Computed values

## the gas-phase ligand exchange Ta(CH3)3Cl2 + GeH4 → TaH(CH3)2Cl2 + GeH3CH3
ωB97X-D3(BJ) results
Ta-H distance (new bond in the first product): 1.75 Å
Ta-H Mayer bond order (new bond in the first product): 0.98
Hirshfeld charge on the Ta in the first product: 0.63 e
Ge-C distance (new bond in the second product): 1.95 Å
Ge-C Mayer bond order (new bond in the second product): 1.06
Hirshfeld charge on the Ge in the second product: 0.28 e

## the gas-phase ligand exchange TaHF4 + SiH4 → TaH2F3 + SiH3F
ωB97X-D3(BJ) results
Ta-H distance (new bond in the first product): 1.75 Å
Ta-H Mayer bond order (new bond in the first product): 0.97
Hirshfeld charge on the Ta in the first product: 0.84 e
Si-F distance (new bond in the second product): 1.61 Å
Si-F Mayer bond order (new bond in the second product): 1.06
Hirshfeld charge on the Si in the second product: 0.43 e

## the gas-phase abstraction TaH3Cp2 + O → TaH2Cp2 + OH
ωB97X-D3(BJ) results
Ta-H distance (reacting bond in the first reactant): 1.77 Å
Ta-H Mayer bond order (reacting bond in the first reactant): 0.92
Hirshfeld charge on the Ta in the first reactant: 0.25 e

## gas-phase protolysis TaH3Cp2 + HBr → TaH2Cp2Br + H2
ωB97X-D3(BJ) results
Ta-H distance (reacting bond in the first reactant): 1.77 Å
Ta-H Mayer bond order (reacting bond in the first reactant): 0.92
Hirshfeld charge on the Ta in the first reactant: 0.25 e
H-Br distance (reacting bond in the second reactant): 1.42 Å
H-Br Mayer bond order (reacting bond in the second reactant): 0.99

## gas-phase protolysis TaHCp2Cl2 + HCl → TaCp2Cl3 + H2
ωB97X-D3(BJ) results
Ta-H distance (reacting bond in the first reactant): 1.72 Å
Ta-H Mayer bond order (reacting bond in the first reactant): 0.82
Hirshfeld charge on the Ta in the first reactant: 0.43 e
H-Cl distance (reacting bond in the second reactant): 1.28 Å
H-Cl Mayer bond order (reacting bond in the second reactant): 0.99